Calculated properties

Sr4HfZrTi2O12 (Pmm2, orthorhombic) by PBE (remark: doubtful: it includes the strain energy of another functional's geometry) -> mixing enthalpy with respect to Amm2 Sr2HfTiO6 and Amm2 Sr2ZrTiO6 0.088 meV per atom